Calculated properties

Crystal & Symmetry & System & Theory & Remark & (PF/τ)_max (300 K, abs(S) ≥ 100 μV/K) [×10¹⁰ W/(m K² s)] \\
\hline
monoclinic RuPS & No. 14 & free holes & r2SCAN+SOC & The undoped crystal's own electrons and holes change the coefficient by 10 μV/K or more up to 10¹⁸ per cm³ at 600 K and up to 10¹⁹ at 900 K, and the second set's often at heavier doping and lower temperature too. Those values hang on the gap, and on giving electrons and holes the same relaxation time. r2SCAN usually makes a gap too narrow. HSE06 gives these bands a gap of 1.23 eV & 9.1 \\